Compound	Symmetry	Case	Method	Remark	Static k value	measured
ε-Bi2O3	Pccn	-	r²SCAN	-	31.1	Bi2O3 (P21/c): static permittivity = 18.2 (298 K, at 2 MHz)
BiAuK2	Cmcm	-	r2SCAN+D3(BJ)	-	13.9	-
Ba4SbI4Cl	Immm	-	GGA-PBEsol	doubtful	11.1	-
GaPOS3	P1	-1.2% strain applied along the [001] axis	GGA-PBEsol	-	8.0	-
CuBC4N4	P-43m	-0.8% (001) biaxial strain	r²SCAN	-	3.3	-
Ca3SrS4	P4/mmm	+1.5% strain along [110], no Poisson relaxation	GGA-PBEsol	-	12.8	-
ferroelectric TaLiO3	-	-	r2SCAN+D3(BJ)-ATM	-	36.7	static permittivity = 47 (LiNbO3 type, single crystal, at 1 kHz)
PbCa3F8	Pm-3m	-0.8% (001) biaxial strain	GGA-PBEsol	-	10.7	-
T-NbYO4	-	+1.5% strain applied along the [001] axis	r2SCAN+D3(BJ)	-	18.5	-
Sr2CdO2Br2	C2/m	-	r²SCAN	-	10.7	-
FrNa2AsS4	I-42m	+1.5% biaxial strain in the (100) plane	r²SCAN	-	6.9	-
LiKO	Cmce	-	r2SCAN+D3(BJ)	-	8.9	-
Sr2TlInBr2Cl4	P1	-	GGA-PBEsol	-	11.5	-
ZnHgO2	C2/c	-4.5% biaxial strain in the (001) plane	GGA-PBEsol	doubtful	15.3	-
CaBiSbTiO6	R3	-	GGA-PBEsol	doubtful: two programs disagree under PBEsol	44.2	-
AuLiC2	P-6m2	-	GGA-PBEsol	-	8.4	-
BiLaO2S	P3m1	-	GGA-PBEsol	-	30.8	-
Al5In2As4P3	R3m	-0.5% (0001) biaxial strain	r²SCAN	-	10.7	-
CsFrAt2	P4/mmm	-	r²SCAN	-	7.5	-
MoInO4F	C2/m	-	GGA-PBEsol	-	6.2	-
K2N3Br	P4/mbm	-	GGA-PBEsol	-	7.3	-
IrPbRbH6	P3m1	-	GGA-PBEsol	-	20.2	-
Cs3AsS3	R3m	-	r²SCAN	-	8.8	-
KRb2TeH	P4/mmm	+1% strain applied along the [100] axis	r2SCAN+D3(BJ)-ATM	-	10.6	-
Cd3Mg2Te5	I-4m2	+2.4% strain applied along the [100] axis	GGA-PBEsol	doubtful	10.1	-
SnRaLiNaSe4	I-4	-	r²SCAN	-	9.6	-
Ba3SiSe4O	R3m	-	r2SCAN+D3(BJ)-ATM	-	12.3	-
LiAsF6	Fm-3m	-	r2SCAN+D3(BJ)-ATM	-	4.9	-
RbRhS2	R3m	-	GGA-PBEsol	doubtful	12.0	-
AgTlTe	P4/nmm	-	GGA-PBEsol	doubtful	31.6	-
MgGa2Se3Te	P1	-	GGA-PBEsol	-	10.5	-
TaAsO5	P4/nmm	-1.2% strain applied along the [110] axis	GGA-PBEsol	-	17.4	-